## BaCuBiTe3 (010) surface in P2_1/m, 8.8 Å film
HSE06 results
mean nearest-neighbor separation: 2.864 Å
distance between the top and bottom atomic planes of the slab: 7.554 Å
shortest nearest-neighbor distance: 2.576 Å